Formula  Symmetry  Case  Method  Remark  Result
OsCrO4  P21/c  -  r2SCAN+U  -  spin polarisation of a current along its best direction 58 %; largest altermagnetic splitting 0.57 eV; mean altermagnetic splitting 0.070 eV; lead of the best altermagnetic order over the best other 42.8 meV per magnetic atom
Be3P4O13  P1  -  r2SCAN meta-GGA  without LO-TO splitting  highest zone-center phonon frequency 1293 cm-1
Ga2Ir3Mg3  P-4m2  -  r2SCAN meta-GGA  -  volume 14.8 Å³/atom
SnCsI3  Pnma  -  DFT (PBE)  -  formation energy -0.97 eV/atom
AlCu4Gd  Cmmm  -  r2SCAN meta-GGA  -  volume 15.2 Å³/atom
NiHfAs  Pnma  -  r2SCAN meta-GGA  -  density 11.57 g/cm³; energy above competing phases -7 meV/atom; cohesive energy 5.47 eV/atom; states at Fermi level 0.44 per eV per atom
TlAuS2  P4/mbm  -  HSEsol  -  formation energy -0.17 eV/atom
Sc2Sb3Te3Br9  P31m  -  r2SCAN+rVV10  -  net magnetic moment 0.00 μB/atom
CuNaS  P63/mmc  -  HSE06 hybrid DFT  -  calculated band gap 1.59 eV
AuCaLi  F-43m  -  r2SCAN meta-GGA  -  density 5.21 g/cm³; cohesive energy 2.84 eV/atom; states at Fermi level 0.378 per eV per atom
Ta3Re3SiB2  P-62m  -  r2SCAN meta-GGA  -  shear modulus 184.3 GPa; Young's modulus 460 GPa
TcOF2  Cc  -  r2SCAN meta-GGA  -  formation energy -2.13 eV/atom
Ru2NdBaO6  P4/mmm  -  DFT (PBE)  -  volume 12.8 Å³/atom
Ir2Mo3Nb3  R32  -  r2SCAN meta-GGA  -  volume 16.2 Å³/atom
MgK6Si8  Pa-3  -  r2SCAN meta-GGA  -  net magnetic moment 0.00 μB/atom
AlGdSr2O5  Ima2  -  r2SCAN meta-GGA  -  largest atomic moment 6.86 μB; magnetisation 0.00 T; lead of parallel spins over the best other order -1 meV per magnetic atom
NaOCN  P212121  -  DFT (PBE)  -  shear modulus 7 GPa; Young's modulus 19 GPa
KLi2FeF6  I4mm  -  HSE06 hybrid DFT  -  narrowing of the HSE06 gap on aligning the spins 0.69 eV; HSE06 gap with parallel spins 3.80 eV
BaCa2Br6  P-31m  -  DFT (PBE)  -  density 3.40 g/cm³; energy above competing phases 21 meV/atom; cohesive energy 3.67 eV/atom
HfPbTl2Se4  C2/c  -  PBEsol, on the structure from r2SCAN+rVV10  -  electronic permittivity in PBEsol 12.26
ZnIr5CoU  P4/mmm  -  DFT (PBE)  -  density 18.12 g/cm³; energy above competing phases 98 meV/atom; cohesive energy 6.39 eV/atom; states at Fermi level 0.98 per eV per atom
RhSn  P213  -  DFT (PBE)  -  net magnetic moment 0.00 μB/atom
Cd2HgK3Sb3  P-62m  -  HSEsol  -  net magnetic moment 0.00 μB/atom
Li2CuRe3O12  P-1  compare: mixture  DFT-LDA  -  volume in LDA 31.19 Å³ per atom; formation energy in LDA -1.827 eV per atom